Computed values

crystal & space group & system & method & remark & result \\
\hline
ordered GeSe0.5Te0.5 & No. 160 & ε = +3% along [1-100], all other strain components zero & r²SCAN0 & - & calculated smallest direct gap 2.072 eV \\
K3H2Br & No. 164 & - & rSCAN & - & E_f -0.83 eV atom⁻¹ \\
ZnPtNi2N & P4/mmm & - & r2SCAN meta-GGA & - & volume per atom 11.3 A^3/atom \\
InGa6As4Sb3 & Cm & - & MACE-MPA-0 (machine-learned potential) & - & E_f -0.22 eV atom⁻¹ \\
MnFe2Ni & I4/mmm & - & r2SCAN meta-GGA & doubtful: it relaxed to a cell whose proportions differ from the given one's by over 8%; without LO-TO splitting & top zone-centre optical mode 303 cm^-1 \\
Cu2Pt3Ni3Co4 & No. 139 & - & EAM (force field) & - & volume per atom 11.7 A^3/atom \\
Sr3As2 & No. 164 & - & r²SCAN+D4 & - & harmonic average of the effective mass of holes over crystal directions 0.352 m_e \\
Al3Ga3P4As2 & P3m1 & - & r2SCAN meta-GGA & - & volume per atom 21.2 A^3/atom \\